With LDA, we obtain for a neutral interstitial carbon atom in hafnium gallium nitride Hf<sub>3</sub>GaN<sub>2</sub> (P6<sub>3</sub>/mmc) (48-atom host supercell) a density of states N(E) averaged over approximately E<sub>F</sub> ± 0.4 eV of 0.363 states/eV per atom.
With BEEF-vdW, we obtain for a neutral interstitial boron atom in C2 Hf3 Si1 (P6<sub>3</sub>/mmc) (36-atom host supercell) a density of states N(E) averaged over approximately E<sub>F</sub> ± 0.4 eV of 0.265 states/eV per atom.
Calculations on an iron dopant on a cobalt site in L12 CoPt<sub>3</sub> (1 out of 8) with HISS (remark: doubtful: the cells may be in different spin or electronic states, so their differences needn't come from the stated change) yield a net spin magnetisation per cell of 29.59 Bohr magnetons.
With MACE-MPA-0 (machine-learned potential), we obtain for Sr6TeS4Se (C2/m) a formation energy of -2.04 eV atom⁻¹.
Calculations on a (100) slab of palladium platinum germanide PdPtGe (P4/nmm) (t<sub>film</sub> = 3.8 Å) with PET-OMAD-S (machine-learned potential) yield a surface formation energy of 1.37 J m⁻².
Calculations on an intermetallic Sc<sub>5</sub>Co(100) slab (C2/m) (t<sub>film</sub> = 10.1 Å) with r2SCAN+rVV10 yield a surface formation energy of 1.30 J m⁻².
With HSE06, we obtain for a (010) film of Pb3Sn2Se5 (about 9 Å thick ({100} on the underlying cubic axes), with Ge for the outermost Sn) an E<sub>vac</sub> − E<sub>VBM</sub> of 4.65 eV.
With HSE06, we obtain for an intermetallic Co<sub>2</sub>Pt<sub>2</sub>NiAl(010) slab (C2/m) (t<sub>film</sub> = 3.7 Å) a calculated bandgap of 0.00 eV.
Calculations on Sn substituting for Te in BeTe (F-43m) (1 in 27) with r²SCAN (remark: doubtful) yield an energy of substitution of 3.52 eV.
Calculations on Nb3Ni5Sb5 (P1) with HSE06 yield a calculated maximum gap around the Fermi energy of 0.708 eV and a calculated energy separation between the highest filled and lowest empty states of 0.708 eV.
With GGA-PBEsol, we obtain for a silver dopant on a cobalt site (14-fold site) in intermetallic RuCo<sub>2</sub>Ni<sub>2</sub>Al<sub>5</sub> (Cm) (1 out of 6) an energy of substitution of 1.35 eV.
Calculations on a neutral Zn interstitial in BaZn3Ga (I4mm) (25-atom cell) with r²SCAN yield a density of states N(E) averaged over approximately E<sub>F</sub> ± 0.4 eV of 0.401 states/eV per atom.